Calculated properties

F6GaInSi (P3m1) / r2SCAN / mean on site force constant (In): 23 N/m / mean on site force constant (Ga): 31 N/m / mean on site force constant (Si): 587 N/m / mean on site force constant (F): 159 N/m
RbZrS2F (P21/m) / r2SCAN+rVV10 / mean on site force constant (Rb): 41 N/m / mean on site force constant (Zr): 230 N/m / mean on site force constant (S): 118 N/m / mean on site force constant (F): 105 N/m
La5InTe8 (lanthanum indium telluride) (I-4) / r2SCAN+rVV10 and r2SCAN (remark: signs depend on the cell's orientation) / piezoelectric strain coefficient (d14): -12.1 pC/N / piezoelectric strain coefficient (d15): -5.8 pC/N / piezoelectric strain coefficient (d31): 0.6 pC/N / piezoelectric strain coefficient (d36): -12.9 pC/N
TlAgHfCl6 (thallium silver hafnium chloride) (P-31c) / r2SCAN+rVV10 (remark: has imaginary modes; without LO-TO splitting) / top optical phonon: 325 cm-1
FeOCl-type titanium nitride iodide, temperature: 600 K / r2SCAN+rVV10 / median speed (heat carriers along the best direction): 2.3 km/s / median lifetime (heat carriers along the best direction): 4.0 ps
thortveitite-type scandium pyrogermanate, Ge 3d5/2 core-level photoemission / HSE06 / binding energy from the valence band top: 27.95 eV
MoSe2Te2W (P3m1) / r2SCAN+rVV10 / isochoric specific heat at 298 K: 0.202 J/(g K)
V2MoO8 (vanadium molybdenum oxide) (C2/m), electrons as charge carriers / HSE06 + SOC / Seebeck coefficient at 900 K (doping 1e+18 per cm³): -394 μV/K / Seebeck coefficient at 900 K (doping 1e+19 per cm³): -311 μV/K / Seebeck coefficient at 900 K (doping 1e+20 per cm³): -122 μV/K